Compound  Symmetry  System  Theory  Remark  Electron affinity [eV]
rhombohedral uranyl difluoride  R-3m, No. 166  2D form, layer count 4  HISS+SOC  -  5.05
lutetium vanadate  -  (001) slab, approximately 8 Å thick, indexed in the unit cell of the ordered structure  r²SCAN  -  4.86
tetragonal hafnium germanate (100)  I4_1/amd, No. 141  10.0 Å thick  HSE12s  -  3.21
triclinic Br2Ca3O4Si (010)  P-1, No. 2  14.6 Å thick  GGA-PBEsol  -  1.93
tetragonal Cu2O2Se2Sr2Zn (100)  I4/mmm, No. 139  4.0 Å thick  r2SCAN+D3(BJ)-ATM  -  2.70
ordered W0.4Mo0.6S1.8Se0.2  -  2D form  HSE  doubtful  3.88
monoclinic AsRuSb (110)  P2_1/c, No. 14  12.4 Å thick  HSE  -  4.58
Ba4PbAt4  -  (001) film, about 11 Å thick (on the ordered crystal's own axes)  HSE12  -  2.44
trigonal F6Na2Th (10-10)  P321, No. 150  10.4 Å thick  HISS  -  0.75
orthorhombic barium triselenide (001)  Cmcm, No. 63  14.6 Å thick  DFT-LDA  -  4.12
BaCaO2  Pnma  (010) surface, 7.3 Å film  HSEsol  -  1.01
CrPS3Te  C2/m  sheet, 1 layer  HSE  -  4.81